## InAsSe [Pbam, No. 55], (1 0 0) surface plane
r2SCAN+rVV10 results
surface energy: 0.18 J/m2